Calculated properties

At the r²SCAN + spin-orbit coupling level, beta-PdBi2 (crystal structure from r2SCAN) (remark: without dispersion, so weakly bound layers or chains may lie too far apart; the lattice has imaginary phonons at 295 K in one or more functionals) shows a resistivity–mean free path product for transport along a, constant-λ approximation of 14.1 ×10⁻¹⁶ Ω m², a product of bulk resistivity and electron mean free path for current along c, with constant mean free path of 19.9 ×10⁻¹⁶ Ω m² and a ρ·λ (constant-MFP model, with ρ taken as 3/Tr σ) of 15.6 ×10⁻¹⁶ Ω m². At the RPBE//rev-vdW-DF2 level, splitting of chemisorbed SiHF2 into adsorbed SiHF and a fluorine adatom on Si-terminated MoSi2(112) with the tetragonal structure (remark: not checked against measurements) shows a ΔE_rxn (species adsorbed separately) of -0.02 eV. At the HSE06-D3(BJ)//r²SCAN+rVV10 level, the reaction O-SiCl3* + H2O → O-SiCl2(OH)* + HCl (co-reactant's ligand exchange; following O-H* + SiCl4 → O-SiCl3* + HCl; the grafted Si is bonded to one O of the surface) on α-cristobalite SiO2(101) with 4.9 single silanols per nm² (1.63 nm² cell) (remark: not checked against measurements) shows a pre-reaction adsorption energy, negative when bound of -0.73 eV, an E(separated products) − E(separated reactants) of -0.29 eV, a reaction energy at the most stable site found, from separated reactants to separated products of -0.39 eV, a ΔE_rxn from the separated reactants to the adsorbed products, prior to desorption of -0.81 eV and an E_des of the gaseous product of 0.52 eV. According to HSE06, Al on Ti's site in a stack of monoclinic HfO2(001) between TiN(111) electrodes (electrode surface layer at interface 1, site coordination 1 Hf + 3 N + 1 O, 6.3×10¹³/cm²) (remark: one site in one model) has a Q_Bader(Al) of 1.32 e. At the HSE06 level, Si on Se's site in free-standing monolayer 2H-MoSe2 shows a lowest-energy charge state for a mid-gap Fermi level of 0.00 e, a stable charge state, max. of 0.00 e and a lower end of the range of stable charges of -1 e. According to scalar-relativistic CCSD(T), an isolated pair of neutral O and Ar atoms (lowest electronic state found, spin-unrestricted) (remark: unlike r2SCAN's) has a net number of unpaired electrons at 0.15 Å of 0.00, a net number of unpaired electrons at 0.2 Å of 0.00, a net number of unpaired electrons at 0.25 Å of 0.00, a net number of unpaired electrons at 0.3 Å of 0.00 and a net number of unpaired electrons at 0.35 Å of 0.00. At the scalar-relativistic r²SCAN level, an isolated neutral Pd–I atom pair (lowest-energy state found, with respect to the isolated atoms) (remark: not checked against measurements) shows a pair potential V(r) at r = 0.35 Å of 9094.4 eV, a pair potential V(r) at r = 0.4 Å of 6300.7 eV, a pair potential V(r) at r = 0.45 Å of 4566.5 eV, a pair potential V(r) at r = 0.5 Å of 3396.1 eV, a pair potential V(r) at r = 0.6 Å of 1930.3 eV and a pair potential V(r) at r = 0.7 Å of 1115.1 eV. According to LDA, wurtzite AlN with Ga on 4.17% of the cation sites and La on 4.17% of the cation sites (stress-free, one quasi-random Al44Ga2La2N48 cell) has a static dielectric constant in the c-plane, strain-clamped of 9.02 and a static dielectric constant parallel to c at constant strain, ε_∥^S of 10.66. According to HISS, the O-site N dopant in a-InGaZnO4 (O site with Zn–O = 1.91 Å and In–O = 2.09, 2.18, 2.27 Å before defect formation) (remark: a learned potential made the glass; not checked against measurements, and a related check on crystals missed; one site in one model) has a V_O filling energy per ½N2 (charge 0 vacant, -1 occupied, ε_F at the CBM, negative if energy is released) of -0.48 eV and a V_O filling energy per ½N2 (charge +2 vacant, -1 occupied, ε_F at the CBM, negative if energy is released) of -2.47 eV. At the r²SCAN level, an O atom (bonded to 3 Ga; 3.01 Å from the defect) at an O vacancy (charge +2; the missing O was bonded to 1 In and 2 Ga; nearest metals In at 2.1 Å, Ga at 2.3 Å, Ga at 2.5 Å, Ga at 2.6 Å and Ga at 3.5 Å) in amorphous mixed oxide of indium, gallium and zinc in the atomic proportions 2:3:1 (remark: not checked against measurements; a learned potential made the glass; without the cell's charged background, about 0.2 eV higher per unit of positive charge; with the core hole its sign may differ) shows an O 1s XPS binding energy shift (initial-state approximation) referenced to the mean of all O sites in the defect-free film of -0.09 eV and a change in the atom's initial-state O 1s binding energy on introducing the defect of -0.38 eV. At the vdW-DF2 level, AlMeCl2 adsorbed on bare CoSi2(111), ending in a Si-Co-Si trilayer (coverage 0.91 per nm², reacted: split into AlCl2 (on Co) and CH3 (on Si), 1 Al-C bond opened) (remark: not checked against measurements; counts from the monomer, though the vapour can be largely dimers; other products may be lower) shows a reactive chemisorption energy, gas-phase reference (negative = exothermic) of -1.19 eV. At the rev-vdW-DF2 level, O2/W(110) (remark: some starts fell apart, so it may be short-lived) shows an adsorption zero-point energy difference, adsorbed minus free state of 0.05 eV, a Bader charge on the adsorbate (net) of -0.68 e, a ΔWF on adsorption, 1.14 nm² per adsorbate of 0.49 eV and a harmonic ν_max of the adsorbate of 1248 cm⁻¹. According to r²SCAN + Landauer transport, the junction of two C54 TiSi2(001) slabs with an interlayer of 3.4 carbon atoms per nm² (stacking order from bottom to top, parallel close-packed directions, axes chosen so that a < b < c) (remark: this method missed its lab check on sharp joins of pure metals; an idealized interface) has a resistance-area product of 1.42 fΩ m², an average reflection probability R of 43.3 % and a Landauer conductance per unit area of 0.3055 ×10¹⁵ S/m². According to rev-vdW-DF2 with HSE06 band edges, interstitial Zn in zinc-blende InSb (F-43m) (with the pure elements as reservoirs) (remark: an unsure finite-size correction; a lower state may be missing; not checked against measurements) has a defect formation enthalpy with the Fermi energy at midgap of 1.14 eV and a defect charge state q (E_F at midgap) of 2 e. At the HSE06+D3(BJ) level, an O vacancy near the interface of amorphous HfO2 on monolayer WSe2 (2.0 Å into the amorphous HfO2 from interface 1) (remark: one site in one model; a metastable level; this method missed its lab check) shows an ε(+1/0) − E_VBM (monolayer WSe2) of 1.61 eV. At the scalar-relativistic r²SCAN level, an isolated pair of neutral Cl and Ni atoms (lowest electronic state found, the interaction energy over the bare nuclei's repulsion) (remark: not checked against measurements) shows a screening function at an interatomic distance of 1.1 Å of 0.00558, a screening function at an interatomic distance of 1.2 Å of 0.00362, a screening function at an interatomic distance of 1.3 Å of 0.00218, a screening function at an interatomic distance of 1.4 Å of 0.00111, a screening function at an interatomic distance of 1.5 Å of 0.000333 and a screening function at an interatomic distance of 1.6 Å of -0.000217. According to r²SCAN, interstitial H next to interstitial H in cubic BAs (F-43m) (in its lowest form at each charge) (remark: not checked against measurements) has a lowest principal elastic dipole moment at charge 0 (positive sign: defect expands the lattice) of 6.8 eV, a P_2 (q = 0), elastic dipole tensor eigenvalue with P_1 ≤ P_2 ≤ P_3 (positive for expansion) of 6.8 eV and an elastic dipole tensor, max. principal value (q = 0, > 0 for expansion) of 17.0 eV. According to r²SCAN + Boltzmann transport with a constant mean free path, YOsB2 (Pnma, #62) (at the r2SCAN equilibrium geometry, lattice constants ordered b < a < c) (remark: not checked against measurements) has a three-axis average of the transverse orbital MR at a field-mean free path product of 100 T nm of 2.3 %, a three-axis average of the transverse orbital MR at a field-mean free path product of 1000 T nm of 67 %, a three-axis-averaged longitudinal orbital magnetoresistance at Bλ = 100 T·nm of 1.2 % and a three-axis-averaged longitudinal orbital magnetoresistance at Bλ = 1000 T·nm of 19 %. According to r²SCAN+rVV10, Ge(W) in 2H-WSe2 (P63/mmc, #194) (remark: the spin is unsure) has a no. of unpaired electrons for defect charge -1 of 1, a no. of unpaired electrons for defect charge -2 of 0.0 and a μ_Ge in the PAW sphere at defect charge state q = -1 of 0.01 Bohr magnetons. According to RPBE, RuAl (CsCl prototype), Σ5 (310)[001] symmetric tilt GB, Ag on Al site (1 solute atom per 0.84 nm²) (remark: not checked against measurements) has a solute-induced change in the work of separation per solute atom in the Rice-Wang model, solute staying where cleavage leaves it (negative = embrittling) of -0.28 eV. According to r²SCAN on r²SCAN+rVV10 geometries, the reaction Si-H + H2O → Si-OH + H2 of one molecule with one Si-H bond in hydrogenated amorphous silicon carbonitride (a-SiCN:H, 21 at.% H, Si46N32C26H28 cell) (lowest identified by screening such bonds) (remark: the same calculation in r2SCAN+rVV10 missed its lab check on reaction energies; the glass is a bond-switching model; this glass's gap and easiest reactions may be those of defects) has a net reaction energy (zero at infinitely separated molecule and glass, byproduct evolved as free gas, exothermic negative) of -1.26 eV. At the HSEsol level, Li(Mg) in rock-salt MgO (minimum-energy configuration at every charge state) (remark: the supercell may bias an open shell's anisotropy; not checked against measurements) shows a dΔE_f/dε for (001) in-plane biaxial strain (positive in tension), q = +1, ε_F = 0 at the VBM of -19 meV/%, a strain sensitivity of the defect formation energy under [110] uniaxial tensile stress, signed minimum over orientations (q = +1, Fermi level at VBM) of -29 meV/% and a max ∂E_form/∂ε for [110] uniaxial stress, tension positive, maximum taken over orientations, charge state q = +1, ε_F = VBM of 11 meV/%. At the ωB97X-D3(BJ) level, gaseous Ir(OH)3⁻ (doublet, anion of: trihydroxoiridium) shows an Ir Hirshfeld charge of 0.02 e, a q_min (Hirshfeld, one OH ligand) of -0.36 e, a highest Hirshfeld charge on an OH ligand of -0.30 e, a Hirshfeld spin population ρ_spin(Ir) of 0.79, a min. Hirshfeld spin pop. per OH ligand of -0.01 and a maximum Hirshfeld spin population (α − β) of one coordinated OH group of 0.11. According to r²SCAN+rVV10, a Cl atom (bonded to Zr, and to Ni of the surface) of intact adsorbed ZrCl4 on clean (010) face of orthorhombic NiSi (Pnma, shortest axis b) (surface concentration Γ = 0.89 nm⁻²) (remark: the thin slab distorts; the surface is metastable, as it has a lower form; a bond of the surface opens) has an interatomic distance between bonded Cl and Zr atoms of 2.48 Å, a chlorine–nickel bond distance to the surface of 2.33 Å and a height h above the top non-H atom of the adsorbate-free slab of 2.4 Å.